First-principles data

Q: What does HISS give for ZrSiP2 in Pm?
A: The incompressibility is 130 GPa.

Q: What does HSE06 give for LiAgScAlSe4 in I-4?
A: The orientationally averaged effective hole mass (harmonic average) is 2.136 m0 and the excess enthalpy over a mechanical mixture of I-4 LiAgAl2Se4 and I-4 LiAgSc2Se4 is 3.212 meV per atom.

Task: estimate the LDA result for HfNb2VC4 (hafnium niobium vanadium carbide) in I4/mmm.
Answer: density of states within about 0.4 eV of the Fermi energy 0.429 states/eV per atom

Q: What does HSE06 give for Cu_Zn (9-fold site) in intermetallic Ca3PtZn3 in P-1 (1 out of 12)?
A: The density of states within about 0.4 eV of the Fermi energy is 0.479 states/eV per atom.